crystal	system	method	remark	work of adhesion (between the lower Os and the upper Rh) [J/m²]
Os(0001)/Rh(111) interface (hcp/fcc)	layers bottom-up, max. strain 0.9%, close-packed directions parallel	PBEsol	the same calculation in r2SCAN missed its lab check; an idealized interface	5.87